At the r²SCAN level, a Ca dopant on a Sc site in wolframite-type scandium tantalate (P2/c, No. 13) (1/4 substitution) shows a total magnetization of the cell of 1 Bohr magnetons and a largest on-site spin moment of 0.176 Bohr magnetons.

According to rSCAN, a neutral Mg-site vacancy (site 2 of 3) in monoclinic ZnMg5O6 (P2/m, No. 10) (supercell of 24 atoms) has a total magnetization of the cell of 2 Bohr magnetons and a largest on-site spin moment of 0.241 Bohr magnetons.

At the GGA-PBEsol level, a Se dopant on a Cl site in trigonal LaCl3 (lanthanum chloride) (P-3, No. 147) (1/18 substitution) shows a total magnetization of the cell of 1 Bohr magnetons and a largest on-site spin moment of 0.466 Bohr magnetons.

At the GGA-PBE level, Fe substituting for Co in B20 CoSi (P213) (1 in 16) (remark: doubtful) shows a total magnetization of the cell of 0.158 Bohr magnetons and a largest on-site spin moment of 0.016 Bohr magnetons.

According to GGA-PBEsol, a N dopant on an O site in rhombohedral Pd2KO3 (R-3m, No. 166) (1/12 substitution) (remark: doubtful) has a total magnetization of the cell of 0.396 Bohr magnetons and a largest on-site spin moment of 0.085 Bohr magnetons.

At the r²SCAN level, a Sb dopant on a Mg site in parascandolaite (potassium magnesium fluoride) (1/7 substitution) shows a total magnetization of the cell of 1 Bohr magnetons and a largest on-site spin moment of 0.339 Bohr magnetons.

According to GGA-PBE, a neutral Cd-site vacancy in cubic ordered CdSe0.75S0.25 (P-43m, No. 215) (supercell of 32 atoms) (remark: doubtful: the moment doesn't fit the electron count, so bands are partly filled on this k-mesh) has a total magnetization of the cell of 0.886 Bohr magnetons and a largest on-site spin moment of 0.103 Bohr magnetons.

At the HSE level, an As dopant on a S site (next to 3 W) in trigonal VWS2Se2 (P3m1, No. 156) (25% As doping) shows a total magnetization of the cell of 1.237 Bohr magnetons and a largest on-site spin moment of 1.065 Bohr magnetons.

According to r2SCAN+D3(BJ), a P dopant on a Te site in wurtzite magnesium telluride (biaxial ε_∥ = -0.75% on (0001), 12.5% P) (remark: doubtful: the moment doesn't fit the electron count, so bands are partly filled on this k-mesh) has a total magnetization of the cell of 0.772 Bohr magnetons and a largest on-site spin moment of 0.155 Bohr magnetons.

At the rev-vdW-DF2 level, a neutral Mo vacancy (site 3 of 3) in WMo3Te8 (Pmm2) (24-atom cell) (remark: doubtful) shows a total magnetization of the cell of 0.334 Bohr magnetons and a largest on-site spin moment of 0.064 Bohr magnetons.

At the GGA-PBE level, a neutral Hf-site vacancy in tetragonal ordered Hf0.5Zr0.5O2 (P-4m2, No. 115) (supercell of 24 atoms) shows a total magnetization of the cell of 4 Bohr magnetons and a largest on-site spin moment of 0.732 Bohr magnetons.

At the LDA level, a Sb dopant on a Mo site (next to 6 S) in hexagonal MoSSe (P-6m2, No. 187) (1/8 substitution) (remark: doubtful) shows a total magnetization of the cell of 0.187 Bohr magnetons and a largest on-site spin moment of 0.033 Bohr magnetons.

According to r²SCAN, a Zn dopant on an Al site in monoclinic AlGaB4N6 (Cm, No. 8) (1/6 substitution) (remark: doubtful: the moment doesn't fit the electron count, so bands are partly filled on this k-mesh) has a total magnetization of the cell of 0.709 Bohr magnetons and a largest on-site spin moment of 0.095 Bohr magnetons.

According to r²SCAN, P substituting for Si (next to 3 Ge and 1 Si) in SiGe (P3m1) (1 in 12) (remark: doubtful: the moment doesn't fit the electron count, so bands are partly filled on this k-mesh) has a total magnetization of the cell of 0.555 Bohr magnetons and a largest on-site spin moment of 0.045 Bohr magnetons.

According to GGA-PBE, Cd substituting for In in LiSrIn3P4 (P-43m) (16.7% Cd) (remark: doubtful) has a total magnetization of the cell of 0.001 Bohr magnetons and a largest on-site spin moment of 0.000 Bohr magnetons.

At the GGA-PBE level, a neutral N vacancy (site 6 of 8) in SiGe5N8 (Pm) (28-atom cell) (remark: doubtful) shows a total magnetization of the cell of 0.167 Bohr magnetons and a largest on-site spin moment of 0.047 Bohr magnetons.